Simulation summary

[HSE06 on r2SCAN geometries] a-InGaZnO4 obtained at a quenching rate of 270 K ps⁻¹, O atom (bonded to 1 In and 2 Ga; 3.49 Å from the defect) at an O vacancy holding one H (charge -1; as H on metal; the missing O was bonded to 1 In and 2 Ga; nearest metals Ga at 1.7 Å, Ga at 1.8 Å, In at 2.5 Å, Ga at 3.4 Å and Zn at 3.4 Å) (remark: such values missed their lab check; a learned potential made the glass; metals trap two of the electrons, and in HSE06 such forms are almost never as stable as charge +1; includes a lasting rearrangement of the glass): ¹⁷O NMR quadrupolar coupling parameter C_Q = 6.46 MHz